DFT results

tetragonal TmAgTe₂ by r2SCAN and r2SCAN+rVV10 → highest polar longitudinal frequency 167 cm-1